Within HSEsol, Pb4SeS2Te (C2/m, no. 12) (remark: doubtful) is found to have a me* of 0.14 mₑ.